Calculated properties

With AM05, we obtain for CoIrNiW (Ama2, no. 40) (remark: doubtful: it includes the strain energy of another functional's geometry) an excess enthalpy over a mechanical mixture of Ama2 WIr₂Co and Ama2 WNi₂Co of 21.36 meV atom⁻¹.